Calculations on ordered Zr0.6Ti0.4N [I4/mmm] with r2SCAN+D3(BJ)-ATM yield a density of states within about 0.2 eV of the Fermi level of 0.392 states/eV per atom.

With LDA, we obtain for the (110) surface of MgPtCuIn [F-43m] (11.2 Å film) a density of states within about 0.2 eV of the Fermi level of 0.364 states/eV per atom.

Calculations on a Mg2CuNiGe2(010) slab [Ibam] (thickness t = 18.5 Å) with HSE06 yield a density of states within about 0.2 eV of the Fermi level of 0.378 states/eV per atom.

Calculations on a TiVO4(100) slab [Pmma] (thickness t = 5.7 Å) with r2SCAN+D3(BJ)-ATM yield a density of states within about 0.2 eV of the Fermi level of 0.186 states/eV per atom and a spin polarisation near the Fermi level of 96.31 %.

Calculations on the (10-11) surface of SrMg2Cu2Sn2 [R-3m] (11.5 Å film) with TM yield a density of states within about 0.2 eV of the Fermi level of 0.348 states/eV per atom.

With HSE06, we obtain for a Zr3Au2In(110) slab [P4/mmm] (thickness t = 8.7 Å) a density of states within about 0.2 eV of the Fermi level of 0.798 states/eV per atom.

With PBEsol, we obtain for a Sc3Hf2NbN6(010) slab [C2/m] (thickness t = 14.1 Å) a density of states within about 0.2 eV of the Fermi level of 0.405 states/eV per atom.

Calculations on a Ti5Rh4Pt(110) slab [P4/mmm] (thickness t = 8.2 Å) with r2SCAN yield a density of states within about 0.2 eV of the Fermi level of 0.998 states/eV per atom.

Calculations on the (100) surface of Hf2CuGe2 [C2/m] (8.9 Å film) with PBEsol yield a density of states within about 0.2 eV of the Fermi level of 0.586 states/eV per atom.

With HSE12s, we obtain for YIr2GaSi [P4/nmm] a density of states within about 0.2 eV of the Fermi level of 0.461 states/eV per atom.

Calculations on the (0001) surface of Sc3Zr [P63/mmc] (10.1 Å film) with PBEsol yield a density of states within about 0.2 eV of the Fermi level of 2.075 states/eV per atom.

Calculations on a La5PtZn4(110) slab [P4/mmm] (thickness t = 5.2 Å) with r2SCAN+SOC yield a density of states within about 0.2 eV of the Fermi level of 1.159 states/eV per atom.

Calculations on Ta2Mo3 [P4/mmm] with r2SCAN yield a density of states within about 0.2 eV of the Fermi level of 0.531 states/eV per atom.

Calculations on a LaNiSi2(11-20) slab [R-3m] (thickness t = 5.9 Å) with AM05 (remark: doubtful) yield a density of states within about 0.2 eV of the Fermi level of 0.531 states/eV per atom.

Calculations on ScIrGa2 [P2_1/m] with WC yield a density of states within about 0.2 eV of the Fermi level of 0.591 states/eV per atom.

Calculations on a Pd3Al(101) slab [I4/mcm] (thickness t = 6.7 Å) with r2SCAN yield a density of states within about 0.2 eV of the Fermi level of 0.361 states/eV per atom.

With PBEsol, we obtain for an AlB2-type YB2(10-11) slab [P6/mmm] (thickness t = 6.8 Å) a density of states within about 0.2 eV of the Fermi level of 0.465 states/eV per atom.

Calculations on Ti2NbSn [Cmcm] with HSE06 yield a density of states within about 0.2 eV of the Fermi level of 0.586 states/eV per atom.

With HSE06, we obtain for a Sc3Pd2Cu(10-10) slab [P-3m1] (thickness t = 4.0 Å) a density of states within about 0.2 eV of the Fermi level of 0.583 states/eV per atom.

With PBEsol, we obtain for the (110) surface of ZrV4Ru5 [P4/mmm] (4.2 Å film) (remark: doubtful) a density of states within about 0.2 eV of the Fermi level of 1.123 states/eV per atom.

Calculations on a V7Cr(100) slab [I4/mmm] (thickness t = 10.4 Å) with OFR2 yield a density of states within about 0.2 eV of the Fermi level of 1.559 states/eV per atom.

Calculations on a TiNi4P2(001) slab [P4_2/mnm] (thickness t = 8.8 Å) with HISS yield a density of states within about 0.2 eV of the Fermi level of 0.462 states/eV per atom.

Calculations on TiTaAlN [P-6m2] with HSE12s+SOC yield a density of states within about 0.2 eV of the Fermi level of 0.315 states/eV per atom.

Calculations on a NbW(110) slab [Amm2] (thickness t = 8.3 Å) with r2SCAN yield a density of states within about 0.2 eV of the Fermi level of 0.863 states/eV per atom.

With LDA, we obtain for a L12 Ni3Si(311) slab (thickness t = 5.2 Å) a density of states within about 0.2 eV of the Fermi level of 0.891 states/eV per atom.

With HSE12s, we obtain for Y2Ni2Ga [Immm] a density of states within about 0.2 eV of the Fermi level of 0.448 states/eV per atom.

With MGGAC, we obtain for a slab cut parallel to the (101) plane of W2Mo (~12 Å slab cut parallel to {310} of the cubic parent structure, with Ta occupying the outermost W sites) a density of states within about 0.2 eV of the Fermi level of 0.528 states/eV per atom.

With mBEEF, we obtain for the (110) surface of CoPtZn2 [Fm-3m] (10.4 Å film) a density of states within about 0.2 eV of the Fermi level of 0.406 states/eV per atom, a spin polarisation near the Fermi level of -25.03 % and a largest spin moment on one atom of 1.853 μB.

With r2SCAN+SOC, we obtain for Pt5Zn4Ga [P4/mmm] a density of states within about 0.2 eV of the Fermi level of 0.225 states/eV per atom.

Calculations on a SrCaAuZn(010) slab [Amm2] (thickness t = 4.3 Å) with r2SCAN yield a density of states within about 0.2 eV of the Fermi level of 0.731 states/eV per atom.

Calculations on the (010) surface of Zr2ZnSi [Amm2] (9.5 Å film) with PBEsol yield a density of states within about 0.2 eV of the Fermi level of 0.871 states/eV per atom.

Calculations on a SrPdCuGe2(100) slab [I-4m2] (thickness t = 6.5 Å) with r2SCAN+SOC yield a density of states within about 0.2 eV of the Fermi level of 0.600 states/eV per atom.